HfZrN2 [C2/m], (010) surface, 6.4 Å film
functional: PBE
density of states N(E) averaged over approximately EF ± 0.2 eV: 0.618 states/eV per atom

As1 In2 N1 [P3m1]
functional: r2SCAN+D3(BJ)
density of states N(E) averaged over approximately EF ± 0.4 eV: 0.119 states/eV per atom

MoCo2B4 [Immm]
functional: MACE-MPA-0 (machine-learned potential)
E_f: -0.41 eV per atom

A-type Y2O3 [P-3m1], +1% biaxial strain in the (0001) plane
functional: PBE
unit-cell edge length a: 3.705 angstrom
c-axis length: 5.838 angstrom

ordered AlP0.5As0.5 [R3m], S incorporated on the As sublattice, biaxially strained by +1.2% in the (0001) plane ({111} in cubic notation), substituted fraction 1/7
functional: LDA
remark: doubtful: it includes the strain energy of another functional's geometry
substitution energy: -0.14 eV

Fe1 Se1, two-dimensional crystal
functional: LDA
work function φ: 4.28 eV

(10-10)-oriented Cl2 K1 Tl1 surface [P-3m1], t_film = 11.2 Å
functional: PBEsol
γ_surf: 0.15 J/m2

(11-20)-oriented La1 Y1 surface [P3m1], t_film = 7.4 Å
functional: PBE
γ_surf: 0.90 J/m2